With RPBE, we obtain for Ar on Al's site near Al on Cu's site in CuAl2 [I4/mcm] (remark: not checked against measurements) a formation energy relative to that of off-center Ar on Cu's site of -1.43 eV.

Calculations on a surface Hf atom (bonded to 4 O, and to Cl of the adsorbate; 0.8 Å below the adsorbate-free surface's top heavy atom) beside intact adsorbed AlMe2Cl on clean (001)-oriented monoclinic HfO2 surface (θ = 0.95 nm⁻²) with PBEsol ΔSCF on r²SCAN+rVV10 geometries (remark: its lab check passed, but had no case like this; the surface is metastable, as it has a lower form; a bond of the surface opens; less sure for a transition metal in a compound) yield a binding energy offset of the hafnium 4f7/2 photoemission peak from the substrate's own peak of 0.03 eV.

Calculations on O3 on a GaAs(110) slab terminated by one OH per top Ga atom and one H per top As atom (coverage 0.74 per nm², reacted: O3H (with H from the surface, on As)) with rev-vdW-DF2//r²SCAN+rVV10 (remark: not checked against measurements; the surface is metastable, as it has a lower form; other products may be lower) yield a reactive chemisorption energy, gas-phase reference (negative = exothermic) of -2.30 eV.

With PBEsol on r²SCAN geometries, we obtain for Mn impurity in Ni2Al3 [P-3m1] (rich limits from the elemental reference phases or the onset of spontaneous vacancy formation, neglecting secondary compound phases) (remark: the same calculation in r2SCAN missed its lab check; this route is in doubt) an equilibrium Ea for Ni-vacancy-assisted diffusion from the ground-state site, Ni-rich of 5.67 eV, an equilibrium activation energy Q for diffusion via Al vacancies in the Ni-rich limit, measured from its lowest-energy site of 2.79 eV, an equilibrium activation energy Q for diffusion via Ni vacancies in the Al-rich limit, measured from its lowest-energy site of 2.80 eV and an equilibrium Ea for Al-vacancy-assisted diffusion from the ground-state site, Al-rich of 5.10 eV.

Calculations on an isolated Ag adatom on W(110) under 3% biaxial compressive strain with RPBE (remark: not checked against measurements) yield a ΔE_hop, easy direction of 0.154 eV.

With HSE06 on r²SCAN+rVV10 geometries, we obtain for ZrO2 (polar orthorhombic Pca2₁) doped with La on 6.25% of the cation sublattice and charge-balanced by vacancies on 1.56% of O sites ((111) film, εxx = εyy = -2%, single SQS cell (Zr30La2O63), lowest unconstrained switching pathway found, 32 f.u. switched) (remark: not checked against measurements) a polarization switching barrier of 33.0 meV per formula unit.

With RPBE, we obtain for diffusion of the O interstitial or interstitialcy along the (10-13) twin boundary in WC-type TaN (remark: not checked against measurements) a segregation energy relative to the same defect in bulk TaN (negative = favourable) of -3.09 eV.

With rev-vdW-DF2//r²SCAN+rVV10, we obtain for the etch reaction ZrF4(s) + NMe3(g) → ZrF4(NMe3)(g) of ZrF4 bulk [C2/c] (remark: only r2SCAN+rVV10 has a lab check's verdict) a total reaction energy per atom removed of 0.83 eV.

Calculations on one impact of a neutral 75 eV Ar atom on adsorbate-free buckled-dimer Si(100)-p(2×2) surface (θ = 0°, impact point 0.1 Å from the centre of the largest gap among the topmost atoms, trajectory 2.00 Å from Si 1.4 Å beneath the top and 0.10 Å from Si 2.7 Å beneath the top, T = 0 K) with r²SCAN molecular dynamics (remark: not checked against measurements; the slab is thin for this impact; one trajectory, not a mean) yield a kinetic energy of the reflected argon atom of 0.89 eV, a fraction of incident energy retained by the reflected Ar of 1.2 %, a kinetic energy of the Si ejected from the back of 48.41 eV, an exit angle of the Si ejected from the back (from the normal) of 6 degrees, an angle of reflection θr of Ar relative to the normal of 7 degrees and a scattering angle of reflected Ar relative to the incident direction of 173 degrees.

Calculations on the reaction Ru(CH2CHCH2)2(cod)* → Ru(cyclo[CCH2CH2CHCHCH2CH2CH])(CH2CHCH2)2* + H* on Ru(0001) precovered with 7.5 O per nm² (1.59 nm² cell, cod: 1,5-cyclooctadiene) with RPBE//rev-vdW-DF2 (remark: the barrier may be too high, as the path starts above the reactants' lowest state; any barrier to entering the layer is left out) yield an ETS − E(gas-phase reactant) of 2.26 eV.

With BEEF-vdW on rev-vdW-DF2 geometries, we obtain for an ordered monolayer of the phosphonic acid C12H27O3P (R-PO(OH)2 → RPO3* + H2, R = dodecyl) on bare Pt(111) (3.75 molecules per nm², 1 per cell) (remark: not checked against measurements) a grafting energy per molecule from the vapour onto the ungrafted surface (favourable when negative) of -0.13 eV and a bare-substrate work function of 5.92 eV.

With DFT (PBEsol), we obtain for the point defect Pd_Zr in rocksalt ZrN [Fm-3m] (remark: not checked against measurements) a trace of the relaxation volume tensor of 2.3 Å^3, a minimum dE_f/dε over defect orientations for biaxial tensile strain in the (001) plane of -86 meV/%, a (dE_f/dε_∥)_max over orientations, (001) biaxial strain, tension positive of -52 meV/%, a strain sensitivity of the defect formation energy under [100] uniaxial tensile stress, signed minimum over orientations of -36 meV/% and a rate of change of the formation energy with uniaxial-stress tensile strain along [100], highest value over orientations of -8 meV/%.

With r²SCAN-D4/SMD//B3LYP-D4, we obtain for the aqueous cleavage of the Al-N bond of Al(NH2)2(NH3)-NHAl(NH2)2(NH3) (a cluster model of AlN) by HF (3 further explicit waters, etchant at 1 mol/L, a path on which the metal first binds the new group) (remark: this method missed its lab check; the metal has fewer neighbors than in many solids, so may react far more easily than its film; the metal may hold too few waters; ωB97M-V's barriers on metals are below measured ones; forms with a further bridge, which can be much lower, were left out) a maximum Gibbs energy rise from the reactants or any minimum to a later transition state at 25 °C of 46.4 kJ mol⁻¹ and a log10 of the per-bond transition state theory rate in s⁻¹ at 25 °C in 1 M etchant of 4.7.

With r²SCAN on HSE06 geometries, we obtain for the Si_Al-Ti_Al associate in wurtzite AlN [P63mc] (charge 0, spin 1, about C1 symmetry, nucleus: Al with 4 N at 1.83 to 1.97 Å, 3.14 Å from the atom with the most spin) an e²qQ/h of ²⁷Al of 6.02 MHz and a net spin within the atom's Voronoi cell of 0.007 electrons.

Calculations on interstitial O near the interface of SiO2 on Si0.75Ge0.25(001) strained to Si (1.9 Å into the amorphous SiO2 from interface 1, bonded to 1 Ge + 2 Si at charge +1, bonded to 2 Si at charge -2, Fermi level at the VBM of Si0.75Ge0.25, against O2 molecules) with r2SCAN meta-GGA (remark: one site in one model; not checked against measurements) yield a ΔHf (q = 0) of -4.41 eV and a ΔHf (q = -1) of -2.66 eV.

Calculations on the fourth transition state in the aqueous oxidation of the Cd-Te bond of Cd(OH)(H2O)2-TeH (a cluster model of CdTe) by H2O2 (3 further explicit waters, etchant at 1 mol/L, multistep oxidation; at this point: Te-O forms and 2 H transfers) with ωB97M-V/SMD//B3LYP-D4 yield a Wiberg bond index (WBI) for the Cd-Te bond to the departing group of 0.36, an IAO net charge q(Cd) of the central atom of 1.46 e and a q_IAO(leaving Te) of 0.61 e.

Calculations on N-decorated O vacancy near the interface of amorphous SiO2 on amorphous InGaZnO4 (3.1 angstroms inside the InGaZnO4 (amorphous) from interface 2) with TASK (remark: one site in one model; a metastable level in HSE06; the glass itself may hold the carrier; includes a wider rearrangement of the stack; the same calculation in HSE06 missed its lab check) yield a thermodynamic transition level ε(+3/+2) relative to the valence band maximum of amorphous InGaZnO4 of 0.81 eV.

With ωB97M-V//ωB97X-D3(BJ), we obtain for gaseous Ru(CO)(tBu-dad)⁻ (anion of: carbonyl(1,4-di-tert-butyl-1,4-diazabutadiene)ruthenium) a ground-state multiplicity of 2.

Calculations on the reaction O-AlMeCl* + H → O-AlMe* + HCl (ligand's removal by a hydrogen atom; following O-H* + AlMe2Cl → O-AlMeCl* + CH4; the grafted Al is bonded to one O and one OH of the surface) on α-cristobalite SiO2(101) slab with 4.9 single Si–OH groups per square nanometer of surface (calculated in a cell of 1.63 square nanometers) with r²SCAN+rVV10 (remark: not checked against measurements; no other adsorption site was searched) yield an adsorption energy E_ads of the reactant (negative = exothermic) of -0.09 eV.

Calculations on the gas-phase silylation MoH2(EtCp)2 + SiH4 → MoH(EtCp)2(SiH3) + H2 with PBE0-D3(BJ)//ωB97X-D3(BJ) (remark: not checked against measurements) yield a ΔH_rxn at 298 K of -36.3 kJ mol⁻¹.

With harmonic transition-state theory on rev-vdW-DF2, we obtain for the decomposition of surface-bound CH3CH2I to surface-bound C2H5 and I on Mo(110) with 10.7 coadsorbed F atoms per nm² (1.12 nm² of surface per periodic cell) (remark: this method missed its lab check on clean surfaces' barriers; the layer has a lower arrangement that the search missed; the layer rearranges into a higher form than its reference, and a lower one may exist; further bonds break past the saddle) a base-10 logarithm of the forward reaction rate constant in s⁻¹ at 200 °C of 11.4, a base-10 logarithm of the forward reaction rate constant in s⁻¹ at 300 °C of 11.6 and a base-10 logarithm of the forward reaction rate constant in s⁻¹ at 400 °C of 11.8.

With r2SCAN meta-GGA, we obtain for Ru on the W site at the (103)[010] symmetric tilt grain boundary in C11b WSi2 (A = 1.00 nm² per solute) (remark: not checked against measurements) a solute-induced change in the work of separation per solute atom in the Rice-Wang model, lowest-energy site on either fracture surface (negative = embrittling) of -1.67 eV, a segregation-induced change in ideal work of fracture per unit area, solute at its most stable site on either fracture surface of -0.27 J m⁻² and a free-surface segregation energy ΔE_seg^FS in WSi2, relative to the solute on a substitutional bulk site, for the most stable site on either fracture surface (negative = segregation favored) of -2.06 eV.

Calculations on O3 on the (111) face of iridium precovered by N,N′-dimethylacetamidinate at 2.5 per nm² (1.61 nm² cell, Me-amd: N,N'-dimethylacetamidinate) with rev-vdW-DF2 (remark: includes a transfer of charge that depends on the cell, and is probably overstated; an adsorbed state may be short-lived; only a state on top of the layer, and a chemisorbed one may have been missed; it may split as it lands) yield a sum of net atomic Bader charges over the adsorbate of -0.63 e, a work function change upon adsorption, ΔΦ of 1.14 eV and a highest harmonic vibrational frequency of the adsorbate of 996 1/cm.

Calculations on polar orthorhombic (Pca21) Hf0.5Zr0.5O2 with Sr on 6.25% of the cation sites and compensating vacancies on 3.12% of the O sites (clamped to the polar phase's (001) plane at 0% biaxial strain, in its own lowest orientation, one quasi-random Hf15Zr15Sr2O62 cell) with DFT-LDA (remark: not checked against measurements) yield a smallest of the three pseudocubic lattice parameters of 5.002 Å, a pseudocubic lattice parameter bpc, with apc ≤ bpc ≤ cpc of 5.063 Å and a long-axis lattice parameter of the pseudocubic cell of 5.219 Å.

With RPBE, we obtain for Ru at the Ir(111)/β-Si3N4(0001) coincidence interface (one impurity atom per 1.60 nm², near-coincidence match of 25:3 surface cells, in-plane rotation 30°, misfit accommodated by straining Si3N4 3.2% and 3.2%) (remark: the same calculation in r2SCAN missed its lab check; an idealized interface, with no sites tried inside the Si3N4; the fracture surfaces are metastable; includes a transfer of charge that parted faces wouldn't have) a Rice-Wang ΔW_sep per solute, solute retained on the cleaved Si3N4 surface (< 0 embrittling) of 2.06 eV.

Calculations on a Zn atom (bonded to 4 O at 1.88 to 2.11 Å) in amorphous oxide of In and Zn in the atomic ratio 1:5 (quenched, defect-free, sample ID 6) with HSE06 on r²SCAN geometries (remark: such values missed their lab check; a learned potential made the glass) yield a ⁶⁷Zn quadrupole coupling C_Q (eQV_zz/h) of -24.4 MHz.

Calculations on decomposition of Zr(C2H5)Cl3* to ZrCl3* + C2H5* on D0₂₃-structured (I4/mmm) ZrAl3(110) with Al termination with RPBE//rev-vdW-DF2 (remark: this method puts whole depositions too far uphill) yield a reaction energy E_rxn, non-interacting separate adsorbates of 0.17 eV.

With r²SCAN-D4//ωB97X-D3(BJ), we obtain for the gas-phase protolysis Ti(N(CH3)2)3Cp + CH3OH → Ti(N(CH3)2)2(CH3O)Cp + HN(CH3)2 (remark: the same calculation in ωB97M-V missed its lab check on activation energies) a ΔH‡ (298 K, singlet path, vs. separated reactants) of 6.4 kJ mol⁻¹.

With rev-vdW-DF2//r²SCAN+rVV10, we obtain for the reaction H(surface) + HBr(g) → Br(surface) + H2(g) on Ge(111), H-capped at every top Ge atom, with Br in place of 2.4 H per nm² (simulation cell with a 1.25 nm² cross-section parallel to the surface) (remark: r2SCAN+rVV10 missed its lab check on metals) a mean energy of reaction for building up this coverage from zero of -0.95 eV and a ΔEr averaged over the coverage interval starting at 0.8 nm⁻² and ending at this coverage of -0.94 eV.

With LAK on r²SCAN geometries, we obtain for an H atom (of a hydroxyl; nearest O at 0.963 and 3.34 Å; its O has Zn at 2.00 Å (which has 3 O), In at 2.14 Å (5 O)) at interstitial H (charge -1; as a hydroxyl; nearest metals Zn at 2.6 Å, In at 2.7 Å, Ga at 3.4 Å, Ga at 3.5 Å and Zn at 3.6 Å) in low-density a-InGaZnO4 model with ρ = 5.24 g·cm⁻³ (remark: such values missed their lab check, which had only other elements; a learned potential made the glass; metals trap two of the electrons, and in HSE06 such forms are almost never as stable as charge +1; includes a lasting rearrangement of the glass) an electric quadrupole coupling constant C_Q of the ²H nucleus of 0.314 MHz and a quadrupolar asymmetry of 0.04.

Calculations on Mg-Ge co-doped h-BN-like AlN (8.33% Mg, 8.33% Ge of cation sites), constrained to be planar (zero stress, one Al40Mg4Ge4N48 special quasirandom structure (SQS)) with r²SCAN+rVV10 (remark: not checked against measurements) yield a ΔE vs. wurtzite (B4) of 224.3 meV per formula unit.

With rev-vdW-DF2, we obtain for an ordered monolayer of the alcohol C12H26O (R-OH → RO* + H*, R = dodecyl, H* on a surface anion) on pristine MgO(100) (grafting density 3.25 molecules/nm², 2 per simulation cell) (remark: this kind of calculation missed its lab check; such changes were mostly too negative; protons moved, so the layer isn't quite the equation's product) a work function change upon coating (vacuum level shift, no band bending) of 0.04 eV.